Calculated properties

A freestanding 0.66 nm (111) film of Rh (space group Fm-3m) (3 atomic layers, with 8 F atoms/nm² adsorbed in an ordered layer on the top face) was studied in PBEsol on rescaled r2SCAN geometries (remark: this method missed its lab check on elements' work functions), where its WF (avg. of top and bottom faces) equals 5.87 eV.
Within HSE06 on r2SCAN geometries, an In atom (bonded to 6 O at 2.04 to 2.26 Å) in amorphous In-Ga-Zn oxide (In:Ga:Zn = 1:1:2) (defect-free, quenched sample 1) (remark: such values missed their lab check, which had only other elements; a learned potential made the glass) is found to have an indium-115 quadrupolar coupling C_Q of -166 MHz.
Within DFT-r2SCAN, As on the Zr site in monoclinic ZrO2 (space group P21/c) (charge +1) is found to have a net Bader charge of one zirconium atom located 3.4 Å from the centre of the defect of 2.66 e, a net Bader charge of one zirconium atom located 3.5 Å from the centre of the defect of 2.65 e, a net Bader charge of one oxygen atom located 3.5 Å from the centre of the defect of -1.29 e, an average Bader charge of 2 Zr atoms 3.6 Å from the defect center of 2.67 e, a net Bader charge of one oxygen atom located 3.7 Å from the centre of the defect of -1.36 e and a net Bader charge of one zirconium atom located 3.9 Å from the centre of the defect of 2.67 e.
gaseous Cd(OtBu)2 was studied in PBE0-D3(BJ), where its d(Cd-O), centre to ligand equals 1.966 Å, its IAO atomic charge at the Cd center equals 1.36 e and its net atomic charge of the central cadmium atom by Bader partitioning equals 1.16 e.